Calculated properties

Within a hydrogen-like model (on r2SCAN+rVV10's band mass), S on As's site in GaAl4As5 in Cmc21 (remark: a hydrogen-like estimate) is found to have a S's donor level below the conduction-band bottom, by HSE06 of 0.05 eV and a defect's deepest level by HSE06, from the nearer band edge of 0.05 eV.